Calculated properties

1. Cd₂SnGeP₃As (#1): PBEsol formation energy -0.08 eV per atom
2. Ta₅W₆Mo (#71): SevenNet-0 (machine-learned potential) formation energy -0.20 eV per atom
3. Hf2ZrNi3PdAs4 (Cm): r2SCAN+rVV10 formation energy -0.77 eV per atom
4. ZrTi₂Co₆P₆ (#69): optPBE-vdW (remark: doubtful: it includes the strain energy of another functional's geometry) formation energy -0.75 eV per atom
5. HfTiPt₂Se₆Te₂ (#1): r2SCAN+D3(BJ) formation energy -0.79 eV per atom
6. Ta₂BSe₂ (#166), 2D sheet, 1-layer-thick film: rev-vdW-DF2 (remark: doubtful: it includes the strain energy of another functional's geometry) formation energy -0.79 eV per atom
7. LaYRu₂Si₂ (#99): vdW-DF-cx (remark: doubtful: it includes the strain energy of another functional's geometry) formation energy -0.77 eV per atom
8. Ba₂SrCaP₂O (#71): WC (remark: doubtful: it includes the strain energy of another functional's geometry) formation energy -1.65 eV per atom
9. YI₃ (yttrium iodide) (#148): LDA (remark: doubtful: it includes the strain energy of another functional's geometry) formation energy -1.80 eV per atom [expt.: formation enthalpy = -1.552 eV/atom (298 K)]
10. Sr3Pt4Zn4 (I-43m): r2SCAN+SOC (remark: doubtful: it includes the strain energy of another functional's geometry) formation energy -0.66 eV per atom
11. Rb₂GeBr₂I₂ (#139): PBEsol formation energy -1.30 eV per atom
12. Zr₂TaNb₂Fe (#12): HSE06 (remark: doubtful: it includes the strain energy of another functional's geometry) formation energy 0.13 eV per atom
13. YScInN3 (Pmmn): PBEsol formation energy -1.20 eV per atom
14. LaNiGa (#194): r2SCAN formation energy -0.53 eV per atom
15. Ta2RuPt (C2/m): PBEsol formation energy -0.45 eV per atom
16. CaTaNO₂ (#140): PBEsol formation energy -2.46 eV per atom
17. TiNb₃Al₁₂ (#229): PBEsol formation energy -0.29 eV per atom
18. La₃Ni₂Ge₂ (#71): SevenNet-l3i5 (machine-learned potential) formation energy -0.68 eV per atom
19. Fe₃Co₂ (#123): GAM (remark: doubtful: it includes the strain energy of another functional's geometry) formation energy -0.08 eV per atom
20. Sr8Sn6SiGe (Fmm2): MACE-MPA-0 (machine-learned potential) formation energy -0.64 eV per atom
21. eulytite-type bismuth germanate: PBEsol+D3(BJ) (remark: doubtful: it includes the strain energy of another functional's geometry) formation energy -1.43 eV per atom
22. Mg₂Pb₃S₃Se₂ (#166): AM05 (remark: doubtful: it includes the strain energy of another functional's geometry) formation energy -0.85 eV per atom
23. CePd₂Al₂In₆ (#12): rVV10 (remark: doubtful: it includes the strain energy of another functional's geometry) formation energy -0.27 eV per atom
24. In₃GaScAlP₆ (#5): PBEsol formation energy -0.39 eV per atom